## p-OSG (SiCOH) with 2 CH3 per 3 Si (cell composition Si27C18O45H54), one He atom, at the bottleneck of one simulation cell, centered 2.95 Å from the nearest atom of the unperturbed glass, shortest guest–host contact He···H 2.98 Å
PBE0-D3(BJ) on r2SCAN+rVV10 geometries results
remark: not checked against measurements; the glass is a bond-switching model; the top is approximate, as no saddle converged
barrier to permeation (highest point of the easiest path through the glass, relative to the free gas): -0.02 eV
barrier to diffusion (highest point of the easiest path through the glass, relative to the lowest site): 0.02 eV